First-principles data

Q: What does DFT (r2SCAN) give for the (V_{As} + H_{i}) complex in CuAu-I ordered In0.5Ga0.5As [P-4m2] (chemically ordered alloy, most stable configuration at every charge state) (remark: not checked against measurements)?
A: The (+2/0) defect level above the top of the valence band is 0.10 eV, the pressure coefficient of the energy separation from the VBM up to the (+2/0) level is -58 meV/GPa and the d(EC − ET)/dp, +2/0 level is 154 meV/GPa.

Task: estimate the ωB97M-V/SMD//B3LYP-D4 result for hydrolysis of the Ga–P bond in the GaP cluster model Ga(OH)2(H2O)-PH2 by H2O in aqueous solution (1 further explicit water, in pure water, hydrolysis) (remark: this method missed its lab check; the metal has fewer neighbors than in many solids, so may react far more easily than its film; the metal may hold too few waters; ωB97M-V's barriers on metals are below measured ones).
Answer: activation free energy at 25 °C (largest rise from the reactants or any earlier minimum) 75.2 kJ mol⁻¹ and decadic logarithm of the Eyring–Polanyi rate per bond in s⁻¹ at 25 °C in neat water -0.4

Task: estimate the transition-state theory on r2SCAN+rVV10 result for the reaction Cl* + H* → HCl(g) (recombinative desorption) at neighbouring atoms of two dimers in one row (Si-Cl and Si-H) on otherwise H-covered Si(001)-2×1, with one C atom just under the site (2.36 nm² cell) (remark: this method missed its lab check on barriers; the products lie above the transition state; the saddle may be that of another motion).
Answer: lg(k/s⁻¹) at 400 °C -9.2, lg(k/s⁻¹) at 600 °C -4.0, lg(k/s⁻¹) at 800 °C -0.6 and lg(k/s⁻¹) at 1000 °C 1.6

Task: estimate the DFT (r2SCAN) result for a Si_{Mo} center in tetragonal pentamolybdenum trisilicide [I4/mcm] (4-fold Wyckoff position with -42m site symmetry).
Answer: ΔV_rel, 128-site supercell -2.6 Å^3 and Q_Bader(Si), antisite 0.08 e

Task: estimate the HSE06 (relaxed in HSE06) result for N on O's site in amorphous In-Ga-Zn oxide (In:Ga:Zn = 1:1:2) (at an O site originally bonded to Zn at 1.93 Å, Zn at 2.01 Å, In at 2.08 Å, Zn at 2.11 Å, Fermi level at the conduction band minimum, against ½N2 and ½O2) (remark: a learned potential made the glass; not checked against measurements, and a related check on crystals missed; one site in one model).
Answer: formation energy of the defect in the +1 charge state 5.44 eV, formation energy of the defect in the 0 charge state 4.67 eV and formation energy of the defect in the -1 charge state 4.03 eV

Q: What does ωB97M-V without VV10//ωB97X-D3(BJ) give for gaseous La(SH)3 (name: tris(sulfanyl)lanthanum) (remark: not checked against measurements)?
A: The isotropic static electronic polarizability is 17.8 Å^3.

Q: What does DFT (PBEsol) give for layered hexagonal GaN (layers constrained to be planar) co-doped with 2.08% Zn on the cation sublattice and 2.08% O on the anion sublattice (fully relaxed, single Ga47ZnN47O SQS) (remark: not checked against measurements)?
A: The unit-cell edge length a is 3.308 Å and the c is 4.728 Å.

Q: What does DFT (LDA) give for oxygen-deficient Al-doped rutile TiO2 (4 Ti-site Al and 2 O vacancies in 16 f.u.) (most stable arrangement identified, cell fully relaxed at 0 GPa) (remark: not checked against measurements)?
A: The energy relative to 0.75 rutile TiO2 + 0.125 corundum Al2O3 is 178.1 meV per formula unit.

Q: What does transition-state theory on RPBE//r2SCAN+rVV10 give for the reaction Cl* + H* → HCl(g) (recombinative desorption) at the two atoms of one dimer (Ge-Cl and Ge-H) on otherwise clean germanium(001)-2×1, strained by −3.0% in-plane (2.41 nm² surface cell) (remark: r2SCAN+rVV10 missed its lab check on barriers; the products lie above the transition state)?
A: The lg(k/s⁻¹) at 300 °C is 1.1, the lg(k/s⁻¹) at 400 °C is 2.9 and the lg(k/s⁻¹) at 500 °C is 4.2.

Task: estimate the hybrid DFT (HSE06) result for O vacancy in amorphous In–Ga–Zn–O with a cation ratio In:Ga:Zn of 1:3:2 (average of 3 sites, O surrounded by 2 In + 1 Ga, Fermi level set to the CBM, referenced to ½O2) (remark: a learned potential made the glass; not checked against measurements).
Answer: formation energy of the defect in the 0 charge state 3.37 eV

Task: estimate the harmonic transition-state theory on r2SCAN+rVV10//rev-vdW-DF2 result for Ta(CH3O)2(NH)* + H* → Ta(CH3O)(NH)* + CH3OH* on the N-terminated ε-TaN(10-11) surface (remark: the same calculation in rev-vdW-DF2 missed its lab check on barriers; the saddle is only one stage's, and another may be higher; DFT didn't follow the whole path).
Answer: log10 of the forward rate coefficient in s⁻¹ per surface site at 200 °C, for unit coverages of the reactants -20.2, log10 of the forward rate coefficient in s⁻¹ per surface site at 300 °C, for unit coverages of the reactants -14.2, log10 of the forward rate coefficient in s⁻¹ per surface site at 400 °C, for unit coverages of the reactants -10.0 and log₁₀(k_−1/s⁻¹), reverse step, per site with θ = 1 for each reacting adsorbate, T = 300 °C 3.4

Q: What does DFT (LDA) give for Y,Gd-codoped polar orthorhombic (Pca2_1) Hf0.5Zr0.5O2 with Y on 3.12% and Gd on 3.12% of the cation sites and compensating vacancies on 1.56% of the O sites (σ = 0, Hf15Zr15YGdO63 SQS (one configuration), lowest path found for P reversal of 32 f.u., no constraint on the path) (remark: not checked against measurements)?
A: The polarisation switching barrier is 36.6 meV per formula unit.

Task: estimate the DFT (r2SCAN) result for a single O atom inserted into amorphous Al60Ti40 (in one cell, at the highest saddle of the easiest endless path, with nearby atoms Al 1.83, Ti 1.91, Ti 1.98, Al 2.00 Å away) (remark: a learned potential made the glass; no mode is imaginary here, as the unstable one also moves the host).
Answer: vibrational frequency ν_min of O (lowest of 3 modes, fixed host) 20 1/cm, frozen-host O vibrational frequency ν2 (second of three in ascending order) 433 1/cm and vibration frequency of the stiffest of the three oxygen modes in a static host 598 1/cm

Q: What does DD-PBE0 on r2SCAN geometries give for amorphous Ge2As3Se5 with one added Cu atom (total charge 0, sample mean over the set of cells) (remark: not checked against measurements; a learned potential made the glass; charge or spin leaves the guest in some cells; the guest binds to a flaw of the glass in some cells)?
A: The migration barrier over 10 Å from the lowest-energy site is 0.82 eV.

Task: estimate the transition-state theory on ωB97M-V//r2SCAN+rVV10 result for MoO2Cl2 adsorbed on a full inhibitor layer of butylphosphonic acid (bound by BuPO3H2 + OH* → PC4H10O3* + H2O; 3.3 per nm²) on OH-terminated amorphous HfO2 (6.7 OH nm⁻²) (1.19 nm² supercell) (remark: not checked against measurements; one patch of a glass that a learned potential made; the reference layer relaxed to a lower form; with estimated vibrations).
Answer: activation energy for molecular desorption from the Arrhenius equation at 400 °C 0.75 eV, lg(k_des/s⁻¹), molecular desorption, T = 250 °C 10.5, lg(k_des/s⁻¹), molecular desorption, T = 400 °C 12.1 and lg(k_des/s⁻¹), molecular desorption, T = 550 °C 13.2

Q: What does optB88-vdW//r2SCAN+rVV10 give for tricarbonyl(trimethylenemethane)ruthenium adsorbed on a full inhibitor layer of butanal (bound by butanal + H* → C4H9O*; 3.0 per nm²), less one molecule per cell, on hydroxylated m-ZrO2(-111) with 4.5 bridging OH/nm² (1.33 nm² supercell) (remark: not checked against measurements)?
A: The molecular adsorption energy, E(surface + molecule) − E(surface) − E(molecule) is -1.12 eV.

Task: estimate the hybrid DFT (HSE06) result for the (Al_{Si} + V_{N}) complex in β-trisilicon tetranitride [P6_3/m] (lowest-energy configuration for each charge state) (remark: the supercell may bias an open shell's anisotropy; not checked against measurements).
Answer: lowest eigenvalue of the elastic dipole tensor in charge state -1, with the Fermi level at the VBM (positive for lattice expansion) -4.7 eV, middle eigenvalue of the elastic dipole tensor, charge state -1, EF at the valence band maximum (positive for lattice expansion) 4.0 eV and maximum eigenvalue of the elastic dipole tensor Pij for q = -1 and EF = E_VBM (positive = expansive) 9.5 eV

Q: What does rev-vdW-DF2 give for the reaction cyclo[C(CH2CH3)(Si)CHCHCHCH]* → (EtCp)* + Si* on Ru/Si-terminated CsCl-type RuSi(110)?
A: The d(C–Si) at the transition state for the bond being cleaved is 2.51 Å, the TS imaginary mode frequency with a frozen slab (absolute value) is 140 1/cm, the net QTAIM charge on the adsorbate in the transition state is 0.21 e and the E_ZPE(TS) − E_ZPE(IS) is -0.04 eV.

Task: estimate the RPBE + harmonic transition-state theory on rescaled rev-vdW-DF2 geometries and vibrations result for H diffusion away from the bulk at the Sc-terminated ScSi(010) surface (axes c < a < b, 1.7 H atoms/nm², from its most stable site up to 2.15 Å deep to that on the surface, no tunneling) (remark: not checked against measurements).
Answer: rate constant at 200 °C expressed as log₁₀(k/s⁻¹) 7.1, rate constant at 300 °C expressed as log₁₀(k/s⁻¹) 8.2 and rate constant at 400 °C expressed as log₁₀(k/s⁻¹) 8.9

Task: estimate the RPBE result for Nb(110) with a single Nb adatom (remark: the same calculation in r2SCAN+rVV10 missed its lab check on metal adatoms; functionals disagree on its spin).
Answer: adsorption energy relative to the free atom (negative = bound) -5.054 eV

Task: estimate the r2SCAN + T-matrix and Boltzmann transport result for a La_{Ga} center in rhombohedral IGZO [R3m] (ordered model, q = 0, defect density 1e20 cm⁻³, orientational average) (remark: this method missed its lab check; the real, disordered material conducts heat much less well).
Answer: κph at 300 K for a 20 nm phonon-boundary scattering length 4.77 W m-1 K-1, κph at 300 K for a 100 nm phonon-boundary scattering length 7.62 W m-1 K-1 and κph at 300 K for a 1000 nm phonon-boundary scattering length 12.3 W m-1 K-1

Q: What does hybrid DFT (HSE06) give for orthorhombic HfCuSi [Pnma] (crystal structure from r2SCAN, cell edges b, a, c in order of increasing length)?
A: The ⟨vF⟩ is 5.06 ×10⁵ m/s.

Task: estimate the r2SCAN+rVV10//rev-vdW-DF2 result for the reaction CH3CHO* → CH3CO* + H* on Co/Si-terminated CoSi2(110) (remark: the same calculation in rev-vdW-DF2 missed its lab check).
Answer: Ea from the adsorbed reactant 0.73 eV and saddle-point energy with respect to the gaseous reactant -1.22 eV

Q: What does DFT (r2SCAN) give for interstitial H next to interstitial N in wurtzite GaN [P63mc] (charge +1, C1 symmetry, local vibrational mode: the 7th highest of 7, in a phonon gap) (remark: its lab check passed, but had no case like this)?
A: The H→D isotope shift of the defect's harmonic vibrational frequency is -6.7 1/cm, the harmonic isotopic frequency ratio ω_H/ωD (D substituted for the H atom of the defect) is 1.017 and the ν_harm(¹⁵N) − ν_harm(¹⁴N) for isotopic substitution of the defect N is -7.2 1/cm.